Simulation summary

When one HCl molecule in phosphosilicate glass with one P to eight Si (modelled as Si32P4O74) (at one cell's bottleneck, in a ring of 8 Si and 8 O atoms, centred 2.17 Å from the nearest atom of the undisturbed glass, closest contact H to O 2.29 Å) is calculated with r²SCAN+rVV10 (remark: the glass is a bond-switching model; for the intact gas, which may also react with the glass), the hop length is 5.2 angstrom, the maximum net host-atom displacement Δr_max for the jump is 0.6 angstrom, the single-jump Ea from the less stable side (coarser settings) is 1.19 eV and the diffusion barrier of that individual hop from its more stable site, with coarser settings is 1.48 eV.
We ran r²SCAN+rVV10 on one He atom in vitreous Nb₂O₅ (at one cell's bottleneck, in a ring of 6 Nb and 6 O atoms, centred 1.95 Å from the nearest atom of the undisturbed glass, closest contact He to O 2.25 Å) (remark: a learned potential made the glass) and found that its hop length is 5.4 angstrom, its maximum net host-atom displacement Δr_max for the jump is 0.2 angstrom, its single-jump Ea from the less stable side (coarser settings) is 0.31 eV and its diffusion barrier of that individual hop from its more stable site, with coarser settings is 0.55 eV.
We ran r²SCAN+rVV10 on one H2 molecule in amorphous SiO_x (x = 1.5) in a supercell of composition Si₄₄O₆₆ (at one cell's bottleneck, in a ring of 6 Si and 6 O atoms, centred 2.23 Å from the nearest atom of the undisturbed glass, closest contact H to O 2.46 Å) (remark: the glass is a bond-switching model) and found that its hop length is 4.1 angstrom, its maximum net host-atom displacement Δr_max for the jump is 0.0 angstrom, its single-jump Ea from the less stable side (coarser settings) is 0.36 eV and its diffusion barrier of that individual hop from its more stable site, with coarser settings is 0.42 eV.
When one CH4 molecule in C₉₆H₅₄ model of a-C:H at 36 at% H (at one cell's bottleneck, in a ring of 17 C atoms, centred 1.57 Å from the nearest atom of the undisturbed glass, closest contact H to H 1.51 Å) is calculated with r²SCAN+rVV10 (remark: the glass is a bond-switching model; a lower path may be missing), the hop length is 5.2 angstrom, the maximum net host-atom displacement Δr_max for the jump is 1.1 angstrom, the single-jump Ea from the less stable side (coarser settings) is 1.76 eV and the diffusion barrier of that individual hop from its more stable site, with coarser settings is 2.17 eV.
When one NH3 molecule in amorphous hydrogenated silicon nitride (SiN:H) with 20 atomic percent hydrogen (simulation cell Si₄₄N₆₂H₂₆) (at one cell's bottleneck, in a ring of 6 Si and 6 N atoms, centred 2.03 Å from the nearest atom of the undisturbed glass, closest contact H to N 1.49 Å) is calculated with r²SCAN+rVV10 (remark: the glass is a bond-switching model; for the intact gas, which may also react with the glass; a lower path may be missing), the hop length is 3.0 angstrom, the maximum net host-atom displacement Δr_max for the jump is 0.9 angstrom, the single-jump Ea from the less stable side (coarser settings) is 0.80 eV and the diffusion barrier of that individual hop from its more stable site, with coarser settings is 2.59 eV.
When one HF molecule in H-free amorphous silicon oxycarbide with 9 at.% C (Si₄₂C₁₀O₆₄ model) (at one cell's bottleneck, in a ring of 7 Si and 7 O atoms, centred 2.3 Å from the nearest atom of the undisturbed glass, closest contact H to O 1.57 Å) is calculated with r²SCAN+rVV10 (remark: the glass is a bond-switching model; for the intact gas, which may also react with the glass), the hop length is 3.9 angstrom, the maximum net host-atom displacement Δr_max for the jump is 0.1 angstrom, the single-jump Ea from the less stable side (coarser settings) is 0.16 eV and the diffusion barrier of that individual hop from its more stable site, with coarser settings is 0.28 eV.
We ran r²SCAN+rVV10 on one triplet O2 molecule in hydrogenated amorphous SiC with 42 atomic percent hydrogen (simulated as Si₄₀C₄₄H₆₀) (at one cell's bottleneck, centred 1.3 Å from the nearest atom of the undisturbed glass, closest contact O to H 2.06 Å) (remark: the glass is a bond-switching model; the search can miss sites where the gas takes an electron or reacts) and found that its hop length is 7.2 angstrom, its maximum net host-atom displacement Δr_max for the jump is 0.5 angstrom, its single-jump Ea from the less stable side (coarser settings) is 0.87 eV and its diffusion barrier of that individual hop from its more stable site, with coarser settings is 1.01 eV.
When one Ne atom in vitreous HfSiO₄ (at one cell's bottleneck, in a ring of 4 Hf, 2 Si and 6 O atoms, centred 1.99 Å from the nearest atom of the undisturbed glass, closest contact Ne to O 2.41 Å) is calculated with r²SCAN+rVV10 (remark: a learned potential made the glass), the hop length is 2.9 angstrom, the maximum net host-atom displacement Δr_max for the jump is 0.3 angstrom, the single-jump Ea from the less stable side (coarser settings) is 0.14 eV and the diffusion barrier of that individual hop from its more stable site, with coarser settings is 0.40 eV.